First-principles data

Te (#12) | DFT (PBEsol) | shortest distance from Te to another atom: 3.144 Å